We ran vdW-DF-C09 on a Zr-on-Ti substitution (Zr_Ti) (site 2 of 2) in C4 Ta1 Ti4 V3 (R3m) (on 1 of 8 sublattice sites) and found that its DOS near EF (about ±0.4 eV) is 0.801 states/eV per atom.
When SrPtZn (P-6m2) is calculated with r2SCAN meta-GGA, the DOS near EF (about ±0.4 eV) is 0.369 states/eV per atom.
When a neutral Li interstitial in SnSi7C2 (Cm) (30-atom cell) is calculated with r2SCAN meta-GGA, the DOS near EF (about ±0.4 eV) is 0.109 states/eV per atom.
We ran HSE12 on Co1 Se2 Ti3 Zr3 (P31m) and found that its DOS near EF (about ±0.4 eV) is 0.434 states/eV per atom.
We ran HSE06 hybrid DFT on a Na-on-Y substitution (NaY) in AlB2-type YB₂ (on 1 of 8 sublattice sites) and found that its DOS near EF (about ±0.4 eV) is 0.185 states/eV per atom.
We ran DFT (PBEsol) on Mg substituting for Mn (site 1 of 2) in Mn2FeCoN4 (I-4) (1 in 8) and found that its DOS near EF (about ±0.4 eV) is 0.697 states/eV per atom.
We ran mBEEF on Au1 Cr1 Pd2 (P4/mmm) and found that its DOS near EF (about ±0.4 eV) is 0.850 states/eV per atom, its spin polarization ratio near the Fermi energy is 53.60 % and its maximum local spin moment is 3.657 Bohr magnetons.
When half-Heusler DyPdBi is calculated with DFT (PBEsol) (remark: doubtful: the cells may be in different spin or electronic states, so their differences needn't come from the stated change), the DOS near EF (about ±0.4 eV) is 2.017 states/eV per atom and the maximum local spin moment is 4.744 Bohr magnetons.
We ran DFT (PBEsol) on a neutral vacancy on the Mo sublattice (VMo) (site 1 of 3) in Al10 Cu1 Mo4 Ni1 (Pmmm) (32-site supercell) and found that its DOS near EF (about ±0.4 eV) is 0.410 states/eV per atom.
We ran r2SCAN+rVV10 on a Ga-on-Ge substitution (Ga_Ge) in Ge1 Si3 V1 W1 (P4mm) (on 1 of 4 sublattice sites) and found that its DOS near EF (about ±0.4 eV) is 0.322 states/eV per atom.
When B2 PdCu is calculated with BEEF-vdW, the DOS near EF (about ±0.4 eV) is 1.085 states/eV per atom.
When Pt2 Ru1 Sc3 (P4/mmm) is calculated with MS-B86bl, the DOS near EF (about ±0.4 eV) is 0.399 states/eV per atom.
We ran SG4 on a neutral Ag vacancy in Co2AuAgSn4 (P2/m) (32-atom cell) and found that its DOS near EF (about ±0.4 eV) is 0.685 states/eV per atom.
When a W-on-Mn substitution (WMn) in B2 Mn1 (P6/mmm) (on 1 of 8 sublattice sites) is calculated with optPBE-vdW (remark: not the ground state), the DOS near EF (about ±0.4 eV) is 0.405 states/eV per atom, the spin polarization ratio near the Fermi energy is 1.13 %, the cell spin magnetic moment is 12.67 Bohr magnetons and the maximum local spin moment is 1.841 Bohr magnetons.
When a neutral Y interstitial in YNi3Zn2 (Cmmm) (36-atom cell) is calculated with DFT (PBEsol), the DOS near EF (about ±0.4 eV) is 0.652 states/eV per atom.
When a neutral Hf antisite on the Pd site (HfPd) (site 2 of 4) in Bi1 Hf2 Pd9 (P4/mmm) (24-site supercell) is calculated with vdW-DF2, the DOS near EF (about ±0.4 eV) is 0.633 states/eV per atom.